DFT results

formula  symmetry  method  result
CaCuS3Y  Cmcm  r2SCAN+SOC  VB spin splitting 0.00 meV; valence-band linear Rashba/Dresselhaus spin-splitting coefficient 0.00 eV Å; spin-orbit-induced spin splitting in the conduction band 0.00 meV; CB spin-splitting coefficient α 0.00 eV Å
ClPoSb  P6_3mc  r2SCAN+SOC  VB spin splitting 63 meV; valence-band linear Rashba/Dresselhaus spin-splitting coefficient 2.6 eV Å; spin-orbit-induced spin splitting in the conduction band 0.00 meV; CB spin-splitting coefficient α 0.38 eV Å
Cd2O8Ti3  C2/m  r2SCAN+SOC  VB spin splitting 0.00 meV; valence-band linear Rashba/Dresselhaus spin-splitting coefficient 0.00 eV Å; spin-orbit-induced spin splitting in the conduction band 0.00 meV; CB spin-splitting coefficient α 0.00 eV Å
Ac2O7Pb2  Fd-3m  r2SCAN+SOC  VB spin splitting 0.00 meV; valence-band linear Rashba/Dresselhaus spin-splitting coefficient 0.00 eV Å; spin-orbit-induced spin splitting in the conduction band 0.00 meV; CB spin-splitting coefficient α 0.00 eV Å
H3Li4MgN3  Imm2  r2SCAN+SOC  VB spin splitting 0.00 meV; spin-orbit-induced spin splitting in the conduction band 0.00 meV
Al2S5Sn2  Pna2_1  r2SCAN+SOC  VB spin splitting 1 meV; spin-orbit-induced spin splitting in the conduction band 38 meV
InKTe2  I4/mcm  r2SCAN+SOC  VB spin splitting 0.00 meV; valence-band linear Rashba/Dresselhaus spin-splitting coefficient 0.00 eV Å; spin-orbit-induced spin splitting in the conduction band 0.00 meV; CB spin-splitting coefficient α 0.00 eV Å
Cs2Cu2HfS4  C2/m  r2SCAN+SOC  VB spin splitting 0.00 meV; valence-band linear Rashba/Dresselhaus spin-splitting coefficient 0.00 eV Å; spin-orbit-induced spin splitting in the conduction band 0.00 meV; CB spin-splitting coefficient α 0.00 eV Å
AgF4H3  R-3c  r2SCAN+SOC  VB spin splitting 0.00 meV; valence-band linear Rashba/Dresselhaus spin-splitting coefficient 0.00 eV Å; spin-orbit-induced spin splitting in the conduction band 0.00 meV; CB spin-splitting coefficient α 0.00 eV Å
LiP  P21/c  r2SCAN+SOC  VB spin splitting 0.00 meV; valence-band linear Rashba/Dresselhaus spin-splitting coefficient 0.00 eV Å; spin-orbit-induced spin splitting in the conduction band 0.00 meV; CB spin-splitting coefficient α 0.00 eV Å
AsCl6Cs2Rb  Fm-3m  r2SCAN+SOC  VB spin splitting 0.00 meV; valence-band linear Rashba/Dresselhaus spin-splitting coefficient 0.00 eV Å; spin-orbit-induced spin splitting in the conduction band 0.00 meV; CB spin-splitting coefficient α 0.00 eV Å
La2BiF11  Ibam  r2SCAN+SOC  VB spin splitting 0.00 meV; valence-band linear Rashba/Dresselhaus spin-splitting coefficient 0.00 eV Å; spin-orbit-induced spin splitting in the conduction band 0.00 meV; CB spin-splitting coefficient α 0.00 eV Å